First-principles data

compound; space group; case; method; median group speed of heat-carrying modes in the direction of best heat conduction [km/s]; median relaxation time of heat-carrying phonons along the highest-κ direction [ps]
Li4SrN2; I4_1/amd; T = 300 K; r2SCAN; 3.1; 2.8